Computed values

K2NiF4-type Ca2SiO4, W-for-Si substitution, 1/5 substitution / LDA / total spin moment ms of the cell 1.999 μ_B / largest single-site spin moment (m_max) 1.264 μ_B